r²SCAN gives nickel-site ruthenium in CuAl2-type NiTa2 (1 in 8) a density of states within about 0.4 eV of the Fermi level of 0.835 states/eV per atom.
PET-OMat-S (machine-learned potential) gives neutral copper on the selenium site (next to 1 Cu and 3 Ti) in InTi4CuSe8 (I-4m2) (28-atom cell, from the pure elements) a defect formation energy of 3.8 eV.
optPBE-vdW predicts that the (010) facet of AuKSe (Cmcm) (16.3 Å film) has an ionization energy of 4.5 eV.
LDA predicts that NbTa4Ge (Amm2) (remark: doubtful: it includes the strain energy of another functional's geometry) has an energy of formation of -0.1 eV/atom.